Computed values

LAK on r2SCAN geometries predicts that an O atom (bonded to 3 In and 1 Zn; 3.14 Å from the defect) at an O vacancy holding one H (charge -1; as H on metal; the missing O was bonded to 1 In, 1 Ga and 1 Zn; nearest metals Zn at 1.6 Å, In at 2.0 Å, Ga at 2.5 Å, Zn at 3.1 Å and Zn at 3.5 Å) in amorphous InGaZnO₄ quenched at 270 K/ps (remark: such values missed their lab check; a learned potential made the glass; it may ionize in a larger cell; metals trap two of the electrons, and in HSE06 such forms are almost never as stable as charge +1; includes a lasting rearrangement of the glass) has a quadrupole coupling C_Q of ¹⁷O of 1.25 MHz.